Computed values

Calculations on cesium thallium lanthanum iodide (Cs<sub>2</sub>TlLaI<sub>6</sub>) (No. 225) with HSEsol yield a calculated energy gap of 3.6 eV.